First-principles data

## homogeneous gas reaction AlF3 + SiF2 → Al(SiF3)F2 (bond insertion)
ωB97M-V//ωB97X-D3(BJ) results
298 K reaction enthalpy: -94.7 kJ mol⁻¹
reaction Gibbs free energy (T = 100 °C, p = 1 bar): -37.3 kJ mol⁻¹
reaction Gibbs free energy (T = 200 °C, p = 1 bar): -21.3 kJ mol⁻¹
reaction Gibbs free energy (T = 300 °C, p = 1 bar): -5.3 kJ mol⁻¹
reaction Gibbs free energy (T = 400 °C, p = 1 bar): 10.5 kJ mol⁻¹